First-principles data

| Compound | Space group | Case | Theory | Remark | Result |
|---|---|---|---|---|---|
| ZnZrO₃ (zinc zirconate) | #161 | - | DFT (PBEsol) | doubtful | hole effective mass (harmonic mean over directions) 2.855 m0 |
| CoGeSi | #11 | - | DFT (PBEsol) | without LO-TO splitting | ω_max(Γ) 421 cm^-1 |
| LaNi₃Cu₂ | #191 | - | MACE-MPA-0 (machine-learned potential) | - | average volume per atom 14.9 Å³/atom |
| Cs₂PbClI₂Br₃ | #42 | - | HSE06 hybrid DFT | doubtful | hole effective mass (harmonic mean over directions) 1.055 m0 |
| HfRhPtGa | #119 | - | DFT (PBEsol) | - | D(E) averaged from about 0.2 eV below to about 0.2 eV above E_F 0.224 states/eV per atom; mean Fermi velocity ⟨v_F⟩ 3.340 10⁵ m/s; shear modulus (VRH average) 57.87 GPa; Young's modulus (Voigt–Reuss–Hill average) 158.9 GPa; C11 237.8 GPa; C12 207.0 GPa |
| Pt₂PdZn₄ | #139 | - | HSE06 hybrid DFT | - | heat of formation -0.63 eV atom⁻¹ |
| Cu₂CdPbS₂Se₂ | #42 | - | PET-MAD-S 1.6 (machine-learned potential) | without LO-TO splitting | ω_max(Γ) 275 cm^-1 |
| KRbIn2As2O | Cm | - | r2SCAN meta-GGA | without LO-TO splitting | ω_max(Γ) 583 cm^-1 |
| Cd₃HgSeTe₃ | #38 | at the lattice parameters of Pb₃HgSeTe₃ | r2SCAN meta-GGA | - | mean nearest-neighbour distance 2.766 angstrom; mean radius of the first coordination shell around the cadmium site 3.287 angstrom |
| Zr₃Ti₃CuSe₂ | #189 | - | HSE06 hybrid DFT | doubtful: it includes the strain energy of another functional's geometry | heat of formation -0.75 eV atom⁻¹ |
| ScAuSe₂ | #160 | - | optB88-vdW | - | calculated direct gap E_g,dir 0.707 eV |
| ordered ZnS₀.₈Se₀.₂ | #82 | - | DFT-LDA | - | hole effective mass (harmonic mean over directions) 0.315 m0 |
| Hf₅Au | #123 | - | HSE06 hybrid DFT | - | lowest Γ-point phonon frequency excluding acoustic modes (imaginary reported as negative) 60.14 cm^-1 |
| ordered InSe₀.₅S₀.₅ | #10 | - | rVV10 | - | shear modulus (VRH average) 13.50 GPa; Young's modulus (Voigt–Reuss–Hill average) 35.09 GPa; frequency of the highest optical mode at Γ in the computed cell 270.7 cm^-1; alloy formation enthalpy from the R3̄m parent compounds InS and InSe 2.782 meV/atom; Poisson's ratio ν_H in the Hill approximation 0.300 |
| BeCd₃O₄ | #121 | - | r2SCAN meta-GGA | - | average volume per atom 13.1 Å³/atom |
| Cu2Al2SeS3 | C2 | - | PET-OMAD-S (machine-learned potential) | without LO-TO splitting | ω_max(Γ) 426 cm^-1 |
| YAl₃Si₂O₁₀ | #34 | - | DFT (PBEsol) | without LO-TO splitting | ω_max(Γ) 1006 cm^-1 |
| Cs₂Na₂HgP₂ | #166 | - | HSE06 hybrid DFT | - | calculated band-gap energy 1.50 eV |
| Zn₂SnSiP₄ | #82 | - | DFT (PBEsol) | - | calculated band-gap energy 1.08 eV |
| Ca₄GeS₅ | #79 | - | DFT (PBEsol) | - | calculated direct gap E_g,dir 2.366 eV |
| LiTiRhSi | F-43m | - | DD-RSH-CAM | - | calculated direct gap E_g,dir 2.191 eV |
| YRu | #221 | - | OFR2 | - | average volume per atom 19.1 Å³/atom |
| MgGa₂PbN₄ | #121 | - | r2SCAN meta-GGA | - | hole effective mass (harmonic mean over directions) 0.291 m0 |
| K₂TlInI₄ | #10 | - | DFT (PBEsol) | - | average volume per atom 41.9 Å³/atom |